quadruple perovskite LaCu3V4O12 by r2SCAN meta-GGA -> density 6.07 g/cc, signed distance to the hull of all other phases (positive above) 60 meV per atom, atomisation energy per atom 5.70 eV atom⁻¹, electronic density of states at the Fermi level N(E_F) 0.32 per eV per atom